Simulation summary

When Ti₃Pt₄Sb₄ (No. 121) is calculated with r2SCAN+rVV10, the shear modulus μ is 51 GPa and the modulus of elasticity is 136 GPa.
When Rb2HgF4 (Cmce) is calculated with r2SCAN+rVV10, the shear modulus μ is 11 GPa and the modulus of elasticity is 29 GPa.
We ran r²SCAN on LaNiO₂ (No. 123) and found that its shear modulus μ is 73 GPa and its modulus of elasticity is 190 GPa.
When MnCoB₂ (No. 2) is calculated with r²SCAN, the shear modulus μ is 170 GPa and the modulus of elasticity is 422 GPa.
When Ta₅Ni₆Sn₆ (No. 8) is calculated with r²SCAN, the shear modulus μ is 79 GPa and the modulus of elasticity is 201 GPa.
When Sm₂MnRhO₆ (No. 14) is calculated with r²SCAN, the shear modulus μ is 59 GPa and the modulus of elasticity is 160 GPa.
When In₂Te₂S (No. 44) is calculated with r2SCAN+rVV10, the shear modulus μ is 14 GPa and the modulus of elasticity is 36 GPa.
We ran r²SCAN on CdAs₂O₆ (cadmium metaarsenate) (No. 162) and found that its shear modulus μ is 70 GPa and its modulus of elasticity is 181 GPa.